Relaxed structures from a DFT study of cyclo[C(CH2)CHCHCHCH] adsorbed on Ir(100)

They can include metastable forms and reference structures, such as a clean host or a free molecule. Learned potentials proposed many of the starting structures, and made any amorphous part.

A slab (C6H6Ir80), relaxed in rev-vdW-DF2 with the first 48 atoms held:
92
Lattice="10.9144 0 0 0 10.9144 0 0 0 22.5" pbc="T T F"
Ir 0 0 6
Ir 2.729 0 6
Ir 5.457 0 6
Ir 8.186 0 6
Ir 0 2.729 6
Ir 2.729 2.729 6
Ir 5.457 2.729 6
Ir 8.186 2.729 6
Ir 0 5.457 6
Ir 2.729 5.457 6
Ir 5.457 5.457 6
Ir 8.186 5.457 6
Ir 0 8.186 6
Ir 2.729 8.186 6
Ir 5.457 8.186 6
Ir 8.186 8.186 6
Ir 1.364 1.364 7.929
Ir 4.093 1.364 7.929
Ir 6.822 1.364 7.929
Ir 9.55 1.364 7.929
Ir 1.364 4.093 7.929
Ir 4.093 4.093 7.929
Ir 6.822 4.093 7.929
Ir 9.55 4.093 7.929
Ir 1.364 6.822 7.929
Ir 4.093 6.822 7.929
Ir 6.822 6.822 7.929
Ir 9.55 6.822 7.929
Ir 1.364 9.55 7.929
Ir 4.093 9.55 7.929
Ir 6.822 9.55 7.929
Ir 9.55 9.55 7.929
Ir 0 0 9.859
Ir 2.729 0 9.859
Ir 5.457 0 9.859
Ir 8.186 0 9.859
Ir 0 2.729 9.859
Ir 2.729 2.729 9.859
Ir 5.457 2.729 9.859
Ir 8.186 2.729 9.859
Ir 0 5.457 9.859
Ir 2.729 5.457 9.859
Ir 5.457 5.457 9.859
Ir 8.186 5.457 9.859
Ir 0 8.186 9.859
Ir 2.729 8.186 9.859
Ir 5.457 8.186 9.859
Ir 8.186 8.186 9.859
Ir 1.358 1.367 11.832
Ir 4.094 1.366 11.806
Ir 6.832 1.366 11.836
Ir 9.552 1.363 11.844
Ir 1.363 4.093 11.821
Ir 4.093 4.101 11.805
Ir 6.827 4.087 11.82
Ir 9.548 4.082 11.836
Ir 1.368 6.823 11.809
Ir 4.09 6.825 11.81
Ir 6.814 6.822 11.805
Ir 9.548 6.82 11.806
Ir 4.091 9.547 11.809
Ir 1.352 9.562 11.826
Ir 6.822 9.551 11.821
Ir 9.547 9.556 11.832
Ir 2.744 2.735 13.634
Ir 5.426 2.735 13.627
Ir 0.002 5.468 13.635
Ir 2.728 5.459 13.637
Ir 5.45 5.464 13.633
Ir 8.179 5.489 13.627
Ir 0.002 8.151 13.631
Ir 2.731 8.184 13.636
Ir 5.456 8.186 13.637
Ir 8.18 8.17 13.634
Ir 2.763 10.912 13.631
Ir 5.447 10.912 13.635
Ir 0.008 2.737 13.693
Ir 8.177 10.906 13.693
Ir 8.142 2.772 13.76
Ir 0.054 10.86 13.768
C 8.735 0.456 15.707
C 8.988 1.926 15.709
C 10.458 2.18 15.707
C 0.171 0.843 15.815
C 10.072 10.744 15.815
C 7.991 2.923 15.913
H 1.175 0.705 16.214
H 10.21 9.739 16.214
H 7.918 0.084 16.339
H 7.005 2.606 16.262
H 10.83 2.997 16.339
H 8.307 3.909 16.262

A slab (C6H6Ir80), relaxed in rev-vdW-DF2 with the first 48 atoms held:
92
Lattice="10.9144 0 0 0 10.9144 0 0 0 22.5" pbc="T T F"
Ir 0 0 6
Ir 2.729 0 6
Ir 5.457 0 6
Ir 8.186 0 6
Ir 0 2.729 6
Ir 2.729 2.729 6
Ir 5.457 2.729 6
Ir 8.186 2.729 6
Ir 0 5.457 6
Ir 2.729 5.457 6
Ir 5.457 5.457 6
Ir 8.186 5.457 6
Ir 0 8.186 6
Ir 2.729 8.186 6
Ir 5.457 8.186 6
Ir 8.186 8.186 6
Ir 1.364 1.364 7.929
Ir 4.093 1.364 7.929
Ir 6.822 1.364 7.929
Ir 9.55 1.364 7.929
Ir 1.364 4.093 7.929
Ir 4.093 4.093 7.929
Ir 6.822 4.093 7.929
Ir 9.55 4.093 7.929
Ir 1.364 6.822 7.929
Ir 4.093 6.822 7.929
Ir 6.822 6.822 7.929
Ir 9.55 6.822 7.929
Ir 1.364 9.55 7.929
Ir 4.093 9.55 7.929
Ir 6.822 9.55 7.929
Ir 9.55 9.55 7.929
Ir 0 0 9.859
Ir 2.729 0 9.859
Ir 5.457 0 9.859
Ir 8.186 0 9.859
Ir 0 2.729 9.859
Ir 2.729 2.729 9.859
Ir 5.457 2.729 9.859
Ir 8.186 2.729 9.859
Ir 0 5.457 9.859
Ir 2.729 5.457 9.859
Ir 5.457 5.457 9.859
Ir 8.186 5.457 9.859
Ir 0 8.186 9.859
Ir 2.729 8.186 9.859
Ir 5.457 8.186 9.859
Ir 8.186 8.186 9.859
Ir 1.372 1.361 11.805
Ir 4.096 1.354 11.816
Ir 6.815 1.369 11.814
Ir 9.542 1.37 11.803
Ir 1.372 4.081 11.806
Ir 4.105 4.089 11.809
Ir 6.83 4.101 11.836
Ir 9.541 4.089 11.817
Ir 1.371 6.814 11.818
Ir 4.087 6.833 11.839
Ir 6.826 6.821 11.845
Ir 9.55 6.824 11.803
Ir 1.367 9.542 11.826
Ir 4.08 9.539 11.847
Ir 6.811 9.547 11.832
Ir 9.536 9.555 11.815
Ir 2.722 0.006 13.648
Ir 5.456 -0.001 13.644
Ir 8.18 0.021 13.639
Ir 10.912 0.041 13.62
Ir 0.004 2.716 13.628
Ir 2.731 2.72 13.633
Ir 5.458 2.727 13.639
Ir 8.189 2.719 13.645
Ir 0.017 5.431 13.635
Ir 2.752 5.418 13.623
Ir 5.453 5.451 13.65
Ir 8.239 5.479 13.722
Ir 5.446 8.184 13.664
Ir 8.187 8.182 13.691
Ir 10.905 8.255 13.672
Ir 2.685 8.139 13.758
C 10.64 5.977 15.646
C 9.139 6.146 15.65
C 0.339 7.34 15.679
C 8.861 7.622 15.688
C 10.175 8.304 15.744
C 1.786 7.681 15.753
H 10.29 9.313 16.144
H 2.4 6.865 16.157
H 0.165 5.197 16.28
H 8.576 5.51 16.346
H 8.053 7.972 16.341
H 1.961 8.623 16.291
